Calculated properties

sapphire (Al2O3), Si_Al–La_Al, charge 0, spin 1/2, about C1 symmetry, nucleus: O with 1 Si at 1.69 Å and 3 Al at 1.89 to 2.10 Å, 1.69 Å from the atom with the most spin
functional: DD-PBE0 on HSE06 geometries
remark: this charge is never the stable one; the sign means little, as η is near 1
¹⁷O quadrupole coupling constant: -3.06 MHz

monoclinic HfO2 (No. 14), point defect Pd_Hf, charge -1, spin 1/2, about C1 symmetry, nucleus: O with 1 Pd at 1.97 Å and 2 Hf at 2.05 to 2.07 Å, 1.97 Å from the atom with the most spin
functional: r2SCAN on HSE06 geometries
¹⁷O quadrupole coupling constant: -6.40 MHz
spin-up minus spin-down electron count in the atom's Voronoi cell: 0.012 electrons